Calculated properties

Task: estimate the HISS result for interstitial hydrogen in amorphous indium tin zinc oxide (In:Sn:Zn = 1:1:1) (electron chemical potential at the CBM, 18 sampled sites that can bind excess electrons) (remark: a learned potential made the glass; not checked against measurements).
Answer: fraction of sites where charge state +1 has the lowest formation energy 100 %